We ran TASK on lanthanum palladium antimonide (LaPdSb) [No. 216] and found that its average electron effective mass is 0.52 m_0.
We ran r2SCAN on ordered K$_{0.5}$Rb$_{0.5}$HI$_{2}$ [No. 97] and found that its average electron effective mass is 0.75 m_0.
When NaLiHgSiSe4 [I-4] is calculated with r2SCAN+D3(BJ)-ATM, the average electron effective mass is 0.19 m_0.
When ordered CaSe$_{0.8}$Te$_{0.2}$ [No. 87] is calculated with HSE06 (remark: doubtful), the average electron effective mass is 0.37 m_0.
When barium aluminum tantalate (Ba$_{2}$AlTaO$_{6}$) [No. 225] is calculated with SCAN, the average electron effective mass is 0.93 m_0.
We ran r2SCAN on B$_{4}$P$_{2}$BiSb [No. 115] and found that its average electron effective mass is 0.27 m_0.
We ran PBEsol on ordered CdSe$_{0.25}$S$_{0.5}$Te$_{0.25}$ [No. 8] (remark: doubtful: the gap is so narrow that the bands may be inverted) and found that its average electron effective mass is 0.06 m_0.
When Al$_{6}$PAs$_{3}$Sb$_{2}$ [No. 115] is calculated with r2SCAN (remark: doubtful), the average electron effective mass is 0.24 m_0.
We ran MGGAC on zirconium orthogermanate (ZrGeO$_{4}$) [No. 141] and found that its average electron effective mass is 0.74 m_0.
We ran HISS+SOC on InGa3Al2P6 [Cm] and found that its average electron effective mass is 0.35 m_0.
When cesium sodium silver fluoride (Cs$_{2}$Na$_{3}$AgF$_{6}$) [No. 5] is calculated with PBEsol+D3(BJ), the average electron effective mass is 0.55 m_0.
We ran PBEsol on ordered Sr$_{0.5}$Ca$_{0.5}$Sn$_{2}$Se$_{3}$ [No. 12] (remark: doubtful) and found that its average electron effective mass is 0.15 m_0.
We ran PBEsol on Al$_{3}$AsSb$_{2}$ [No. 44] and found that its average electron effective mass is 0.35 m_0.
When lithium zinc arsenide (LiZnAs) [No. 186] is calculated with r2SCAN (remark: doubtful: two programs disagree under PBEsol), the average electron effective mass is 0.13 m_0.
We ran TASK on RbClF$_{2}$ [No. 166] and found that its average electron effective mass is 2.53 m_0.
When Ca2Mg2AsS2Cl [Imm2] is calculated with LDA, the average electron effective mass is 0.23 m_0.
We ran HISS on Ag$_{2}$CdSnS$_{2}$Se$_{2}$ [No. 5] and found that its average electron effective mass is 0.16 m_0.
We ran PBEsol on RbMgAsBr$_{3}$Cl$_{3}$ [No. 1] and found that its average electron effective mass is 1.27 m_0.
We ran r2SCAN on NaPt2S3 [R-3m] and found that its average electron effective mass is 0.43 m_0.
We ran mTASK on CaPbSSe [R3m] (remark: doubtful) and found that its average electron effective mass is 0.33 m_0.
We ran optB88-vdW on magnesium tin sulfide (Mg$_{4}$SnS$_{5}$) [No. 71] and found that its average electron effective mass is 0.36 m_0.
When ordered Mg$_{0.25}$Zn$_{0.75}$S$_{0.25}$Te$_{0.75}$ [No. 25] is calculated with GLLB-SC, the average electron effective mass is 0.16 m_0.
When BSi$_{2}$P [No. 122] is calculated with r2SCAN (remark: doubtful), the average electron effective mass is 0.30 m_0.
We ran LDA on Al2SSe2 [Cc] and found that its average electron effective mass is 0.23 m_0.
We ran PBEsol on BeZn$_{4}$Se$_{4}$Te [No. 8] and found that its average electron effective mass is 0.12 m_0.
We ran TM on CdIn$_{2}$GeO$_{6}$ [No. 148] and found that its average electron effective mass is 0.17 m_0.
We ran PBEsol on ordered KLiS$_{0.5}$Se$_{0.5}$ [No. 99] and found that its average electron effective mass is 0.30 m_0.
When BaSnS3 [R-3c] is calculated with PBEsol, the average electron effective mass is 0.95 m_0.
When ordered Pb$_{2}$SnSe$_{0.5}$S$_{0.5}$Te$_{2}$ [No. 8] is calculated with vdW-DF-cx (remark: doubtful: the gap is so narrow that the bands may be inverted), the average electron effective mass is 0.11 m_0.
We ran r2SCAN on W$_{2}$SnS$_{5}$Te [No. 8] and found that its average electron effective mass is 1.29 m_0.
We ran r2SCAN on ordered Cs$_{0.5}$Li$_{0.5}$AgBr$_{2}$ [No. 23] and found that its average electron effective mass is 0.50 m_0.
We ran HSE06+D3(BJ) on HfSe2Br2 [C2/m] and found that its average electron effective mass is 0.46 m_0.